r2SCAN gives B$_4$Ge$_2$Hf$_3$ (space group P-3m1, no. 164) a G of 122 GPa and a modulus of elasticity of 295 GPa. r2SCAN predicts that gamma-AlTi(110) surface has a workfunction of 3.98 eV.